DFT results

optB88-vdW//rev-vdW-DF2 predicts that Ti(N(CH3)2)2Cl2 adsorbed on Si-terminated C49-TiSi2(021) (axes a < c < b) (remark: the same calculation in rev-vdW-DF2 missed its lab check on binding energies; some starts fell apart, so it may be short-lived) has an adsorption Gibbs free energy ΔG_ads(T, p) at T = 200 °C and p = 10 Pa, harmonic approximation of 0.04 eV, an adsorption Gibbs free energy ΔG_ads(T, p) at T = 300 °C and p = 10 Pa, harmonic approximation of 0.38 eV and an adsorption Gibbs free energy ΔG_ads(T, p) at T = 400 °C and p = 10 Pa, harmonic approximation of 0.72 eV.
BEEF-vdW on rev-vdW-DF2 geometries predicts that an ordered monolayer of the alkyne C8H6 (R-C≡CH → RCC* + ½ H2, R = phenyl) on bare Pt(111) substrate (remark: not checked against measurements; a small difference, which magnifies errors; at one density or more, includes a rearrangement of the surface) has a ΔE_rxn per additional molecule for a coverage change from 4.28 to 5.00 nm⁻² (exothermic if negative) of -1.4 eV.
optB88-vdW on rev-vdW-DF2 geometries gives an ordered monolayer of the carboxylic acid C19H38O2 (R-COOH → RCOO* + ½ H2, R = octadecyl) on bare Cu(110) substrate (4.46 molecules per nm², 2 per cell) (remark: this kind of calculation missed its lab check; such changes were mostly too negative; noisy by about 0.05 eV; a thicker slab binds a little more weakly) a work function change upon coating of -0.32 eV.
r²SCAN gives interstitial boron (B(i)) in cubic Al8SbAs7 (F-43m) (an ordered alloy) (remark: the spin is unsure; a lower state may be missing) a number of unpaired electrons (q = +1) of 0.0, a number of unpaired electrons (q = 0) of 1, a number of unpaired electrons (q = -1) of 0.0 and a B local moment for q = 0 (PAW sphere) of 0.25 Bohr magnetons.
GGA-PBEsol predicts that cleavage through a sheet of Au on Co sites in the (0001) plane of Co (P63/mmc) (4.78 Au per nm² or 1 per 4 primitive cells of the plane, neutral cell, cut between atomic planes 1.98 Å apart) (remark: not checked against measurements) has a Griffith work of fracture after relaxation (both fracture surfaces together) of 4.09 J/m2.
LAK on r2SCAN geometries predicts that a Ga atom (bonded to 4 O; 3.54 Å from the defect) at an O vacancy holding two H (charge 0; as two H on metals; the missing O was bonded to 3 Ga; nearest metals Ga at 1.7 Å, Ga at 1.9 Å, Ga at 2.3 Å, Ga at 3.3 Å and Ga at 3.4 Å) in amorphous oxide of Ga and Zn in the atomic ratio 5:1 (remark: such values missed their lab check; a learned potential made the glass) has a nuclear quadrupole coupling constant C_Q of ⁷¹Ga of 12.8 MHz.
PBEsol on r2SCAN geometries predicts that amorphous Ir45Ta55 with one added Na atom (relaxed from the largest voids, mean over sites) (remark: the same calculation in r2SCAN missed its lab check; a learned potential made the glass; single hops understate the barrier to diffusion) has an energy barrier of the most facile single hop of 1.49 eV.
PBEsol on HSE06 geometries gives a complex of carbon replacing aluminum and lanthanum replacing aluminum (C(Al)–La(Al)) in α-Al2O3 (charge 0, spin 1/2, about C1 symmetry, nucleus: Al with 6 O at 1.76 to 2.05 Å, 2.44 Å from the atom with the most spin) (remark: the isotropic part lacks core polarization) an isotropic hyperfine parameter a for ²⁷Al of 17.4 MHz and a b(²⁷Al) = (A∥ − A_iso)/2 of 1.19 MHz.
r²SCAN gives a Zn atom (bonded to 4 O; 3.69 Å from the defect) at an O vacancy holding one H (charge +1; as H on metal; the missing O was bonded to 1 In, 1 Ga and 1 Zn; nearest metals Zn at 2.0 Å, Ga at 2.0 Å, In at 2.9 Å, Ga at 3.1 Å and Ga at 3.2 Å) in a-InGaZnO (In:Ga:Zn = 1:2:1) (remark: not checked against measurements; a learned potential made the glass; without the cell's charged background, about 0.2 eV higher per unit of positive charge; with the core hole its sign may differ) a Zn 1s binding energy shift in the initial-state approximation, relative to the Zn mean in the pristine film of 0.47 eV and a change in the atom's initial-state Zn 1s binding energy on introducing the defect of 0.15 eV.
HSE06 gives Be on Ga's site next to Ca on Ga's site in wurtzite GaN (P63mc) (in its lowest form at each charge) (remark: not checked against measurements) a change in defect formation energy at -1.5% volumetric strain under hydrostatic deformation, charge state -1, Fermi level at the VBM of 63 meV, a change in defect formation energy at +1.5% volumetric strain under hydrostatic deformation, charge state -1, Fermi level at the VBM of -70 meV, a ΔE_form (-2% biaxial strain, (001) plane, q = -1, EF at VBM) of 72 meV, a ΔE_form (+2% biaxial strain, (001) plane, q = -1, EF at VBM) of -303 meV, a change in defect formation energy at -1% strain under uniaxial stress along [100] for charge state -1, most favorable orientation, Fermi level at the VBM of -30 meV and a change in defect formation energy at +1% strain under uniaxial stress along [100] for charge state -1, most favorable orientation, Fermi level at the VBM of -72 meV.
r2SCAN with HSE06 band edges gives manganese replacing indium (Mn(In)) in tetragonal InAlP2 (P-4m2) (with the pure elements as reservoirs) (remark: not checked against measurements) a formation energy with the Fermi level at midgap of 0.14 eV and a defect charge state q (EF at midgap) of -1 e.
HSE06 ΔSCF on r2SCAN geometries gives an In atom (with a share of the trapped electrons; neighbours O at 2.07, 2.12 and 2.21 Å; nearest metal Ga at 2.58 Å; 1.93 Å from the defect) at an O vacancy holding one H (charge -1; as H on metal; the missing O was bonded to 2 In and 2 Ga; nearest metals In at 1.9 Å, Ga at 1.9 Å, Ga at 2.1 Å, In at 2.6 Å and Ga at 3.5 Å) in amorphous oxide of In and Ga in the atomic ratio 2:1 (remark: not checked against measurements; a learned potential made the glass; metals trap two of the electrons, and in HSE06 such forms are almost never as stable as charge +1; without the cell's charged background, about 0.2 eV higher per unit of positive charge) an In 3d core-level shift (CLS) from the mean In binding energy in the pristine film of -0.37 eV.
r2SCAN+rVV10 predicts that the band of the O-H stretch of hydrogen-bonded OH bonded to Si (the higher in wavenumber of 2 such; one mode per cell) at the reacting site before the step Ta-O-H* + HfCl4 → Ta-O-HfCl3* + HCl (earlier: TaCl5 binds at O-H and loses Cl as HCl, then H2O replaces the grafted group's Cl with OH, releasing HCl (four times)) on alpha-cristobalite SiO2 (101) surface carrying 4.9 × 10¹⁴ single silanols/cm² (1.6 nm² cell) (remark: such values missed their lab check in r2SCAN+rVV10; rough for a hydrogen-bonded group) has an anharmonic wavenumber estimated from a Morse potential of 3410 cm-1.
r2SCAN+rVV10 predicts that Be-Sn codoped zincblende AlN with 16.7% and 16.7% of the cations replaced, respectively (stress-free, one quasi-random Al32Be8Sn8N48 cell) has an effective CN of Al of 4.0, a d_mean(Al), bond length of 1.892 Å, an effective CN of Sn of 4.0, a d_mean(Sn), bond length of 2.043 Å, an effective CN of Be of 3.9 and a d_mean(Be), bond length of 1.825 Å.
rev-vdW-DF2//r2SCAN+rVV10 predicts that the etch reaction MgF2(s) + 2 THF(g) → MgF2(THF)2(g) of periodic bulk crystal of MgF2 (P42/mnm) (remark: only r2SCAN+rVV10 has a lab check's verdict) has a ΔE_rxn per atom removed (overall reaction) of 1.63 eV.
ωB97X-D3(BJ) predicts that gaseous RuH3(O)F (remark: a species has a lower, rearranged form) has a total dipole moment of 2.28 D.